Crystal	Symmetry	System	Theory	Result
SrTaNO2	Pmc21	+1% uniaxial strain along [010]	PET-MAD-S 1.6 (machine-learned potential)	volume 13.3 Å³ per atom
Pb3 Si3 Sn2	Amm2	-	SCAN+rVV10	density of states within about 0.2 eV of the Fermi level 0.113 states/eV per atom